Simulation summary

crystal & symmetry & functional & remark & enthalpy of formation [eV per atom] \\
\hline
Sc₃URe₈ & P3m1, no. 156 & r2SCAN & doubtful & -0.3 \\
Zr₂VTe₆ & C2/m, no. 12 & rVV10 & - & -0.6 \\
Hg₃Zn₂Se₂Te₃ & Cm, no. 8 & PET-OMAD-S (machine-learned potential) & - & -0.3 \\
LaCu₂AsP & Cmcm, no. 63 & mBEEF & doubtful: it includes the strain energy of another functional's geometry & -0.7 \\
TiVS₂ & P3̄1m, no. 162 & vdW-DF2 & - & -1.1 \\
lanthanum lutetium oxide & R3̄, no. 148 & PBEsol & - & -3.5 \\
Y₄CS₃ & I4/mmm, no. 139 & r2SCAN & - & -1.9 \\
BiSbSSeTe & Pm, no. 6 & rev-vdW-DF2 & - & -0.3 \\